First-principles data

compound	space group	method	result
CaRu2Al2B	P4/mmm	DFT-r2SCAN	absolute value of the nuclear quadrupole coupling constant of ruthenium 99.4 MHz; Ru NQR frequency ν_NQR (highest line) 28.6 MHz; principal EFG component Vzz at the Al site -1.10 ×10²¹ V/m²; aluminum electric field gradient (EFG) asymmetry parameter 0.00; absolute value of the nuclear quadrupole coupling constant of aluminum 3.91 MHz; Al NQR frequency ν_NQR (highest line) 1.17 MHz
MgRuGa₂	Cmcm	DFT-r2SCAN	absolute value of the nuclear quadrupole coupling constant of ruthenium 20.4 MHz; Ru NQR frequency ν_NQR (highest line) 5.89 MHz; principal EFG component Vzz at the Ga site -8.61 ×10²¹ V/m²; gallium electric field gradient (EFG) asymmetry parameter 0.61; absolute value of the nuclear quadrupole coupling constant of gallium 35.6 MHz; Ga NQR frequency ν_NQR (highest line) 18.9 MHz
Ca₄La₂As₃O₂	I4/mmm	DFT-r2SCAN	absolute value of the nuclear quadrupole coupling constant of lanthanum 66.0 MHz; La NQR frequency ν_NQR (highest line) 14.1 MHz; principal EFG component Vzz at the O site -0.43 ×10²¹ V/m²; oxygen electric field gradient (EFG) asymmetry parameter 0.00; absolute value of the nuclear quadrupole coupling constant of oxygen 0.263 MHz; O NQR frequency ν_NQR (highest line) 0.079 MHz
MgPt₂Ga	I4/mmm	DFT-r2SCAN	absolute value of the nuclear quadrupole coupling constant of gallium 5.75 MHz; Ga NQR frequency ν_NQR (highest line) 2.88 MHz
SrN₂I₂	C2/m	r2SCAN+rVV10	absolute value of the nuclear quadrupole coupling constant of nitrogen 5.70 MHz; N NQR frequency ν_NQR (highest line) 4.27 MHz; principal EFG component Vzz at the I site -2.36 ×10²¹ V/m²; iodine electric field gradient (EFG) asymmetry parameter 0.06; absolute value of the nuclear quadrupole coupling constant of iodine 39.3 MHz; I NQR frequency ν_NQR (highest line) 11.8 MHz
ZrCo₂B₂	I4/mmm	DFT-r2SCAN	absolute value of the nuclear quadrupole coupling constant of cobalt 8.13 MHz; Co NQR frequency ν_NQR (highest line) 1.74 MHz; principal EFG component Vzz at the B site 0.41 ×10²¹ V/m²; boron electric field gradient (EFG) asymmetry parameter 0.00; absolute value of the nuclear quadrupole coupling constant of boron 0.405 MHz; B NQR frequency ν_NQR (highest line) 0.202 MHz
La₂PdCuAs₂O₂	P4̄m2	DFT-r2SCAN	absolute value of the nuclear quadrupole coupling constant of copper 6.04 MHz; Cu NQR frequency ν_NQR (highest line) 3.02 MHz; principal EFG component Vzz at the As site -5.60 ×10²¹ V/m²; arsenic electric field gradient (EFG) asymmetry parameter 0.17; absolute value of the nuclear quadrupole coupling constant of arsenic 42.1 MHz; As NQR frequency ν_NQR (highest line) 21.1 MHz
SrRuAgP	P4/nmm	DFT-r2SCAN	absolute value of the nuclear quadrupole coupling constant of ruthenium 68.9 MHz; Ru NQR frequency ν_NQR (highest line) 20.7 MHz; principal EFG component Vzz at the Ag site 12.4 ×10²¹ V/m²; silver electric field gradient (EFG) asymmetry parameter 0.00; principal EFG component Vzz at the P site -1.49 ×10²¹ V/m²; phosphorus electric field gradient (EFG) asymmetry parameter 0.00